r²SCAN predicts that Mg₃MoPt₁₂ [P4/mmm, No. 123] has an average Bader charge of Mg of 1.66 e, an average Bader charge of Mo of 1.30 e and an average Bader charge of Pt of -0.52 e.
r²SCAN predicts that CaNi2Sn2 [I4/mmm] has an average Bader charge of Ca of 1.43 e, an average Bader charge of Ni of -0.45 e and an average Bader charge of Sn of -0.27 e.
r²SCAN gives Sc₆Zn₅Ge [Cmmm, No. 65] an average Bader charge of Sc of 1.43 e, an average Bader charge of Zn of -1.34 e and an average Bader charge of Ge of -1.89 e.
r2SCAN+rVV10 predicts that rubidium tetrachloropalladate(II) [P4/mmm, No. 123] has an average Bader charge of Rb of 0.86 e, an average Bader charge of Pd of 0.64 e and an average Bader charge of Cl of -0.59 e.